Calculated properties

formula, system, theory, remark, result
Si(CH3)3(OC(CH3)(CHC(CH3)(O)))* → Si(CH3)2(OC(CH3)(CHC(CH3)(O)))* + CH3* on the Cu(111) surface, -, harmonic transition-state theory on RPBE//rev-vdW-DF2, -, "log10 of the reverse rate coefficient in s⁻¹ per surface site at 300 °C, for unit coverages of the reacting species 2.3; common logarithm of the reaction probability per molecule striking the surface from the gas at 300 °C -31.7"
non-defective Si-O bond near the SiO2-on-Si0.75Ge0.25(001) interface (Si0.75Ge0.25 strained to Si), "0.8 Å into the amorphous SiO2 from interface 1, total charge 0, reaction: Si-O + H2O → Si-OH + H-O", HISS, one path at one site in one model; the bonds that change differ from those named; not checked against measurements, forward barrier height 2.18 eV; reverse activation energy 0.51 eV; reaction energy ΔEr (EFS − EIS) 1.67 eV